Simulation summary

| compound | space group | system | method | remark | result |
|---|---|---|---|---|---|
| Sr4NiPtCu2P4 | #44 | - | SCAN | doubtful: it includes the strain energy of another functional's geometry | formation energy referenced to the P-6m2 phases of Sr2NiCuP2 and Sr2PtCuP2 -4.775 meV per atom |
| Li2ZnPbO4 | #121 | - | GGA-PBEsol | doubtful | static k value 10.5 |
| Rb2TlI3 | #71 | +0.75% biaxial strain parallel to (001) | PET-OMat-S (machine-learned potential) | - | elastic strain energy 0.309 meV per atom; average of the two in-plane principal stresses (tension taken as positive) 0.130 GPa |
| ZrWCoSi2 | #119 | - | HSE06 | - | net spin moment 0.55 μB/atom |
| In6SbPTe4 | #12 | - | r²SCAN | - | average DOS within approximately ±0.4 eV of the Fermi level 0.291 states/eV per atom; Voigt–Reuss–Hill shear modulus 25.87 GPa; aggregate Young's modulus Y (VRH) 66.49 GPa; ν (Hill average) 0.285; polycrystalline longitudinal elastic wave velocity v_l 3.591 km/s; polycrystalline transverse sound velocity 1.968 km/s |
| Ga3SeS | #10 | - | r²SCAN | - | computed VBM–CBM gap 0.00 eV |
| HfTa2O4 | #141 | - | PET-OMat-S (machine-learned potential) | doubtful: this method may have relaxed the cell to another structure than the given one; without LO-TO splitting | highest Γ-point phonon frequency 613 cm^-1 |
| BaSrW2O8 | #82 | - | HSE06 | - | enthalpy of formation -2.69 eV per atom |
| MoZnInF6 | #149 | - | r²SCAN | - | net spin moment 0.33 μB/atom |
| TaRhCu2 | #119 | - | MACE-MPA-0 (machine-learned potential) | without LO-TO splitting | highest Γ-point phonon frequency 189 cm^-1 |
| Ca3PtO4 | #139 | - | HSE06 | - | lowest Γ-point phonon frequency excluding acoustic modes (imaginary reported as negative) -179.1 cm^-1 |
| HfPd2P2 | #164 | - | SevenNet-0 (machine-learned potential) | - | bulk modulus 151 GPa |